| formula | symmetry | functional | result |
|---|---|---|---|
| Rb$_2$NaGdF$_6$ | I4/m | HSE | calculated min. direct gap 8.45 eV |
| Li$_3$FeH$_7$ | P1 | r²SCAN | mass density 1.86 g/cm3; cohesive energy E$_c$ 2.60 eV/atom |